DFT results

Within r²SCAN, a Zn atom (bonded to 4 O; 2.51 Å from the defect) at an O vacancy (charge +2; the missing O was bonded to 1 In and 3 Zn; nearest metals Zn at 2.2 Å, In at 2.3 Å, Zn at 2.5 Å, Zn at 2.5 Å and Zn at 3.4 Å) in amorphous indium gallium zinc oxide with an atomic ratio of In:Ga:Zn = 3:1:2 (remark: not checked against measurements; a learned potential made the glass; without the cell's charged background, about 0.2 eV higher per unit of positive charge; with the core hole its sign may differ) is found to have a Zn 1s binding energy shift without final-state effects, relative to the Zn average in the defect-free film of 0.60 eV and an initial-state ΔBE(Zn 1s) vs. the same atom without the defect of 0.69 eV.
Within PBEsol ΔSCF on r²SCAN+rVV10 geometries, a surface Ti atom (bonded to 8 Si, and to Cl and Mo of the adsorbate; 0.1 Å above the adsorbate-free surface's top heavy atom) beside reacted MoO2Cl2 (split into ClMoO2 (on Si and Ti) and Cl (on Ti)) on TiSi$_2$(001) (Strukturbericht C54, clean surface) (coverage 0.64 per nm²) (remark: its lab check passed, but had no case like this; the thin slab distorts; the surface is metastable, as it has a lower form; its calibration, in a metal, may not carry over; other products may be lower) is found to have a Ti 2p3/2 BE (vs. E$_F$, one-point calibration to experiment) of 453.94 eV.